Calculated properties

When the (02-21) surface of Nb2CuAl3 (space group R-3m) is calculated with r2SCAN, the surface energy γ is 2.2 J/m^2. When scheelite-type CaSeO4 is calculated with PBEsol, with HSE06's band energies, the acoustic-phonon resistivity share ρac/ρ for electrons (nearest 5%) is 0.00 %, the τm (electrons) is 13 fs, the mobility of electrons along the most favourable axis, calculated with full matrix elements is 41 cm²/Vs, the magnitude of the Seebeck coefficient at an electron concentration of 10¹⁸ cm⁻³ in that model is 370 μV K⁻¹, the n-type density-of-states effective mass from HSE06 bands is 0.53 m_0 and the basal-plane electron mobility (tetragonal, trigonal or hexagonal crystal) is 41 cm²/Vs. When Ruddlesden-Popper SnBa2O4 (space group I4/mmm) is calculated with HSE06, with a core hole, the difference between the highest and lowest site-resolved oxygen 1s binding energies in HSE06 is 0.65 eV. When antiperovskite InLa3N is calculated with r2SCAN, the crystal density is 6.67 g/cm^3, the energy relative to competing phases is -76 meV/atom, the E_coh per atom is 4.83 eV/atom and the DOS at EF is 0.44 per eV per atom. When it is measured, the density is 6.821 g/cm³ (cubic, calculated from X-ray lattice parameter).